Simulation summary

PBEsol gives Sr3Si5 (P-62m) an electrical resistivity at 300 K of 90.6 μΩ-cm.